In2AlAs3 in Cc, monoclinic by DFT (PBE) => calculated direct band gap 0.423 eV
CrNbN2 in R-3m, rhombohedral by LAK => electronic DOS in a window of about ±0.2 eV centered on the Fermi energy 0.455 states/eV per atom, average electron speed at the Fermi level 4.511 10⁵ m/s, spin polarization ratio near the Fermi energy 32.32 %, maximum site-projected spin moment 2.515 μ_B
Fe3Pt2Ni3 in P4mm, tetragonal, -1.5% uniaxial deformation along [110] by DFT (PBEsol) => lattice parameter a 3.593 Å, c-axis lattice parameter 7.422 Å, ρ_calc 12.72 g/cm³, average nearest-neighbor distance 2.518 Å, shortest Fe–neighbor distance in the first coordination shell 2.511 Å, distance from Fe to its farthest first-shell neighbor 2.681 Å
B2NP in R3m by DFT (PBEsol) (remark: doubtful: the gap is so narrow that the bands may be crossed or inverted) => calculated bandgap energy 0.06 eV